Computed values

crystal, space group, method, remark, result
Y2Ru2Ge, C2/c, r2SCAN, "metallic, and in good metals electrons carry most of the heat", bulk over shear modulus 2.99; longitudinal sound speed 4.73 km/s; transverse sound speed 2.28 km/s; mean sound speed 2.56 km/s; Debye temperature 280 K; minimum lattice thermal conductivity 0.70 W/(m K)
Hf2Zn3Al, P63/mmc, r2SCAN, -, net moment 0.26 μB/atom
Ni5Pd7, C2/m, r2SCAN, -, "electrons per atom (filled shells, Ni 3d) 8.7; band centre from the Fermi level (filled shells, Ni 3d) -2.26 eV; electrons per atom (filled shells, Pd 4d) 9.3; band centre from the Fermi level (filled shells, Pd 4d) -3.02 eV"
BiSe2, C2/m, r²SCAN+rVV10, -, electron mass within layers 0.19 m_e; electron density of states mass 0.22 m_e; effective density of conduction states at 300 K 2.5e+18 per cm³; distance to the next conduction band 1.14 eV; hole mass 0.61 m_e; hole mass within layers 0.46 m_e
C12H8Ag2N4, C2/c, r²SCAN+rVV10, -, theoretical least direct gap 2.80 eV
Pt2InAl, Pmmm, r2SCAN, -, interband ε2 (0.5 eV) 37; interband ε2 (0.75 eV) 30; interband ε2 (1 eV) 31; interband ε2 (1.25 eV) 22; interband ε2 (1.5 eV) 20; interband ε2 (2 eV) 16
SrCa2Ag2Al7, R-3m, r2SCAN, -, interband ε2 (0.5 eV) 79; interband ε2 (0.75 eV) 48; interband ε2 (1 eV) 34; interband ε2 (1.25 eV) 28; interband ε2 (1.5 eV) 23; interband ε2 (2 eV) 20
Na2PtO2, Immm, HSE06, -, theoretical band gap 3.08 eV
Tl2HgUS4, P2/m, r²SCAN+rVV10 shifted to the HSE06 gap, -, theoretical onset above band gap 0.16 eV; onset of direct absorption at 10 per μm 1.98 eV; direct absorption at 589 nm 10 per μm; efficiency of an ideal solar cell 0.5 μm thick by direct absorption 29.3 %
CsLiTcBr6, P312, r²SCAN+rVV10, -, energy above hull 81 meV/atom; cohesive energy 3.15 eV/atom; density 3.76 g/cm³
Sr3Pt8Ag, R3m, r2SCAN, -, field gradient Vzz (Ag) -0.96 ×10²¹ V/m²; field gradient's asymmetry (Ag) 0.00
Zr3PtCu2Al3, P-62m, r2SCAN, -, mean Bader charge (Zr) 1.50 e; mean Bader charge (Pt) -3.81 e; mean Bader charge (Cu) -2.23 e; mean Bader charge (Al) 1.26 e